DFT results

Formula  Space group  Method  Result
Hf$_{4}$Ni$_{4}$Si$_{7}$  I4/mmm  r²SCAN  density of states at the Fermi energy including spin-orbit interaction 0.40 per eV per atom; cohesive energy E$_{c}$ including the spin-orbit interaction 5.74 eV atom⁻¹
Sr2Rh4InSn3  P-4m2  r²SCAN  density of states at the Fermi energy including spin-orbit interaction 0.50 per eV per atom